Computed values

With transition-state theory on CCSD(T)//PBE0-D3(BJ), we obtain for the gas-phase reaction GeMe3(NEt2) → GeMe3(NHEt) + C2H4 (remark: not checked against measurements) a log10(k∞/s⁻¹) at 200 °C of -15.7, a log10(k∞/s⁻¹) at 300 °C of -10.7 and a log10(k∞/s⁻¹) at 400 °C of -7.1.
Calculations on the second transition state in the aqueous cleavage of the Si-H bond of Si(OH)2F-H by HF (3 further explicit waters, etchant at 1 mol/L, associative path; at this point: Si-H breaks and H transfer) with B3LYP-D4/C-PCM yield a Si-H bond distance (bond to the leaving group) of 1.719 Å and a modulus of the imaginary frequency ωi of 639 1/cm.
With CCSD(T)//PBE0-D3(BJ), we obtain for the gas-phase reaction BiH2(hmds) → BiH + SiMe3(NHSiMe3) (hmds: bis(trimethylsilyl)amido) (remark: not checked against measurements; spin-orbit coupling is treated only roughly) a heat of reaction at 298 K (ΔH, negative if exothermic) of -9.2 kJ/mol.
With optB88-vdW//rev-vdW-DF2, we obtain for C adlayer on the Al-terminated Al3Ta(110) surface (slab area 1.4 × 10⁻¹⁴ cm² per cell) (remark: not checked against measurements; the surface itself rearranges) an E_f per adsorbate at 9.3 nm⁻² (average, referenced to CH4(g) and H2(g)) of 1.94 eV and an E_f per adsorbate at 10.0 nm⁻² (average, referenced to CH4(g) and H2(g)) of 1.94 eV.
Calculations on interstitial H in non-crystalline Ga-Zn oxide of metal ratio Ga:Zn = 1:1 (simulation cell of 162 atoms, sample ID 6, Fermi level at the conduction band bottom, energies vs. ½H2) with HSE06 (remark: a learned potential made the glass; not checked against measurements; includes a lasting rearrangement of the glass) yield an energy of formation at the most favourable site as a hydroxyl group with two neighbouring trapped electrons (charge -1) of 0.19 eV.
Calculations on the breakup of the free negative ion PtI⁻ into atomic platinum and I⁻ with ωB97M-V//ωB97X-D3(BJ) (remark: not checked against measurements; includes a large, rough spin-orbit shift; a ground state's spin is unsure) yield a dissociation energy (T = 0 K) of 1.65 eV.
Calculations on LaPtSi2 (#63) (DFT-r2SCAN optimised structure, c0 < a0 < b0) with r2SCAN with spin–orbit coupling yield an average carrier speed at the Fermi level of 6.76 ×10⁵ m/s.
Calculations on the reaction Rh(EtCp)(chd)* → Rh(cyclo[C(CHCH3)CHCHCHCH])(chd)* + H* on Rh(111) precovered with 10.2 H per nm² (1.57 nm² cell, chd: 1,3-cyclohexadiene) with RPBE//rev-vdW-DF2 (remark: any barrier to entering the layer is left out) yield an Ea,app (from the gas-phase reactant) of 1.36 eV.
With B2GP-PLYP-D3(BJ)//ωB97X-D3(BJ), we obtain for the dissociation of PHCl2 into PCl2 and H in the gas phase (remark: not checked against measurements) a 0 K bond dissociation energy of 2.95 eV.
Calculations on the dissociation step Al(N(CH3)2)3Br(ad) → Al(N(CH3)2)3(ad) + Br(ad) on the Al-terminated γ-TiAl(110) slab with harmonic transition-state theory on r2SCAN+rVV10//rev-vdW-DF2 (remark: the same calculation in rev-vdW-DF2 missed its lab check on barriers; the slab's lower magnetic state isn't used) yield a log10(k1/s⁻¹), forward step, T = 200 °C of 3.6, a log10(k1/s⁻¹), forward step, T = 300 °C of 5.4, a log10(k1/s⁻¹), forward step, T = 400 °C of 6.7 and a log10 of the reverse rate constant in s⁻¹ at 300 °C, per site at unit coverages of 3.8.
Calculations on an O atom (bonded to 1 In and 2 Ga; to 1 In, 2 Ga and 1 Zn without the defect; 3.45 Å from the defect) at interstitial H (charge -1; as a hydroxyl; nearest metals Ga at 2.4 Å, In at 2.4 Å, Ga at 2.6 Å, Ga at 2.7 Å and Ga at 3.3 Å) in a-In–Ga–Zn–O with cation ratio In:Ga:Zn = 1:4:1 with r²SCAN (remark: such values missed their lab check; a learned potential made the glass; metals trap two of the electrons, and in HSE06 such forms are almost never as stable as charge +1; includes a lasting rearrangement of the glass) yield an oxygen-17 quadrupolar coupling C_Q of 5.58 MHz and a η (EFG) of 0.08.
With rev-vdW-DF2, we obtain for the band of the N-H stretch of weakly hydrogen-bonded NH bonded to two Si (one mode per cell) at the reacting site before the step N-H* + SiMe2(NMe2)2 → N-SiMe(NMe2)2* + CH4 on β-Si3N4(0001) with 6.0 NH2 and 6.0 NH per nm² (1.5 nm² cell) (remark: such values missed their lab check in r2SCAN+rVV10) a harmonic vibrational frequency of 3261 1/cm.
With r²SCAN, we obtain for an O atom (bonded to 3 In and 1 Zn; 3.10 Å from the defect) at interstitial H (charge -1; as H on metal; nearest metals Zn at 1.6 Å, In at 1.9 Å, In at 2.9 Å, Zn at 3.1 Å and In at 3.5 Å) in amorphous In-Zn oxide (In:Zn = 5:1) (remark: not checked against measurements; a learned potential made the glass; usually not the lowest form at this charge; without the cell's charged background, about 0.2 eV higher per unit of positive charge; with the core hole its sign may differ) an initial-state O 1s core-level binding energy shift relative to the O average in the defect-free film of 0.35 eV and an O 1s BE shift (initial state only, same atom, defective minus pristine) of 0.24 eV.
Calculations on [Co(C3H6NO3)(H2O)4]⁺(aq) (octahedral, quartet, ligand bound by 1 amine N and 1 carboxyl O, protonated at alcohol O; ligand, in any protonation state: L-serinate) with B3LYP-D4/C-PCM with no outer waters yield a highest harmonic vibrational frequency of 3829 1/cm.
Calculations on NH* + * → H* + N* on Ir(111), with * a surface site with harmonic transition-state theory on rev-vdW-DF2 (remark: this method missed its lab check on barriers) yield a log10(k1/s⁻¹), forward step, T = 200 °C of 2.1, a log10(k1/s⁻¹), forward step, T = 300 °C of 4.1, a log10(k1/s⁻¹), forward step, T = 400 °C of 5.5 and a log10 of the reverse rate constant in s⁻¹ at 300 °C, per site at unit coverages of 4.6.
Calculations on an O atom (bonded to 4 In at 2.10 to 2.23 Å) (the higher in coupling of 2 such) in amorphous In2O3 (quenched sample no. 2, free of defects) with LAK on r2SCAN geometries (remark: such values missed their lab check; a learned potential made the glass) yield an oxygen-17 quadrupolar coupling C_Q of 2.20 MHz.
Calculations on the reaction Ru(EtCp)2 → C14H17Ru* + H* (by C-H scission; Ru(EtCp)2 = bis(ethylcyclopentadienyl)ruthenium) at a full inhibitor layer of butanethiol (bound by BuSH → C4H9S* + ½ H2; 5.7 per nm²), less one molecule per cell, on bare Ru(0001) slab (10 Pa gas pressure, 1.57 nm² cell) with transition-state theory on rev-vdW-DF2//r2SCAN+rVV10 (remark: not checked against measurements; an unconfirmed saddle; with estimated vibrations) yield an Arrhenius activation energy of the surface reaction starting from the adsorbed state at 250 °C of 0.85 eV, a decadic logarithm of the rate coefficient in s⁻¹ for reaction out of the adsorbed state at 250 °C of 4.7, a log10 of the reverse rate constant in s⁻¹ at 250 °C of 9.1 and a log10 of the reactive sticking probability at 250 °C of -8.8.
Calculations on TaCl4* + NH2* formation from Ta(NH2)Cl4* on the (10-11) plane of ε-TaN with a terminating N layer with harmonic transition-state theory on RPBE//rev-vdW-DF2 (remark: a bond is so stretched that an adsorbate may be little more than its pieces) yield a log10(k1/s⁻¹), forward step, T = 200 °C of 12.0, a log10(k1/s⁻¹), forward step, T = 300 °C of 12.2 and a log10(k1/s⁻¹), forward step, T = 400 °C of 12.4.
Calculations on rearranged OH-terminated amorphous InGaZnO4 with 1.7 OH/nm² replaced by F (periodic surface cell, 1.16 nm² in area) with HSE06//r2SCAN+rVV10 (remark: one patch of a glass that a learned potential made) yield a valence band maximum of the slab's upper half relative to vacuum of -7.96 eV and a lowest unoccupied eigenvalue of the upper half of the slab, aligned to the vacuum level of -4.46 eV.
Calculations on the etch step (*Si)SiI3 + H(g) → *Si• + SiHI3(g) (H• breaking the last Si-Si back bond) on mono-H-terminated Si(111), one H per top-layer Si (periodic surface cell, 1.15 nm² in area) with HSE06-D3(BJ)//r2SCAN+rVV10 with a ωB97M-V cluster correction (remark: not checked against measurements) yield a ΔE_ads before reaction (negative if bound) of 0.05 eV, an overall reaction energy, separated reactants to separated products of -0.56 eV, a final-state energy before desorption, relative to the separated reactants of -1.17 eV and an E_des(product) of 0.61 eV.
With PBEsol, we obtain for Ca-doped SrHfO3 perovskite (6 Ca replacing Sr per 8 f.u.) (a single unstressed quasi-random cell) (remark: not checked against measurements) a formation energy relative to 0.25 perovskite SrHfO3 + 0.75 perovskite CaHfO3 of 35.4 meV per formula unit.
Calculations on the gas-phase ion-pair formation e⁻ + NiCpH → NiH⁺ + Cp⁻ + e⁻ with B2GP-PLYP-D3(BJ)//ωB97X-D3(BJ) (remark: not checked against measurements) yield a minimum energy thermochemically required for the reaction at 0 K of 9.44 eV.
Calculations on the reaction HF(g) → HF(surface, split or whole) on initially bare Si0.5Ge0.5(100), with buckled dimers (p(2×2)), after adsorbing 3.3 HF per nm² (periodic surface cell, 1.23 nm² in area) with r2SCAN+rVV10 (remark: this method missed its lab check on metals; one random arrangement of the alloy) yield a mean ΔE_rxn from zero up to this coverage of -2.74 eV and a mean differential reaction energy over the coverage step from 1.6 per nm² to this coverage of -2.78 eV.
Calculations on a C atom (in C4H12NO3Si; bonded to 3 H and Si; one of 2 alike) of the adsorbed product of the step O-SiMe2(NMe2)* + O3 → O-SiMe2(NMeCH2-OOOH)* (earlier: SiMe2(NMe2)2 binds at O-H and loses NMe2 as HNMe2) on OH-terminated α-cristobalite SiO2(101) bearing 4.9 single Si–OH groups per square nanometer (adsorbed at a surface density of 0.61 × 10¹⁴ per cm²) with HSE06 ΔSCF on r2SCAN+rVV10 geometries (remark: its lab check passed, but had no case like this; the product may have lower forms) yield a binding energy Eb of the carbon 1s level with respect to the vacuum level of the surface without adsorbates (calibrated to one measured line) of 289.83 eV.